[r2SCAN+U] MnO(OH) in Cmc21: calculated band gap = 0.96 eV
[a test of r2SCAN's magnetic order (no splitting calculated)] monoclinic Cu3Au2O6 (copper gold oxide) in C2, no. 5: mean altermagnetic splitting in HSE06 = 0.000 eV
[r2SCAN meta-GGA] hexagonal Mn2CN2S in P-6m2, no. 187: largest altermagnetic splitting = 0.29 eV, mean altermagnetic splitting = 0.068 eV, lead of the best altermagnetic order over the best other = 41.9 meV per magnetic atom
[r2SCAN meta-GGA] NaLi5B2N4 in P2/c: density = 1.92 g/cm³, energy above competing phases = 14 meV/atom, cohesive energy = 4.28 eV/atom
[r2SCAN+U+rVV10] rhombohedral InCrO3 (indium chromium oxide) in R3c, no. 161: calculated band gap = 2.21 eV
[r2SCAN meta-GGA] tetragonal intermetallic MnRhIr in P4/mmm, no. 123: largest atomic moment = 3.50 μB, magnetisation = 0.00 T, size of the spin polarisation at Fermi level = 0.0 %, lead of parallel spins over the best other order = -352 meV per magnetic atom
[r2SCAN meta-GGA] marcasite FeS2: formation energy = -0.52 eV/atom; vs lab value: formation enthalpy -169.4 kJ/mol (marcasite, 298 K)
[r2SCAN meta-GGA] tetragonal Be2SO4F2 in I-42d, no. 122: formation energy = -2.48 eV/atom
[DFT (PBE)] trigonal BeC4O in P3m1, no. 156: formation energy = -0.38 eV/atom
[r2SCAN+U] orthorhombic Fe2GaMoO6 (iron gallium molybdenum oxide) in Pna21, no. 33: volume = 11.1 Å³/atom
[r2SCAN+rVV10 fit to orders, mean field] tetragonal MgCoTe2 (magnesium cobalt telluride) in I-42d, no. 122, transition: Néel: mean-field Néel temperature by the fit to orders = 374 K
[HSE06 hybrid DFT] rhombohedral FeK2IO6 in R-3m, no. 166: net magnetic moment = 0.00 μB/atom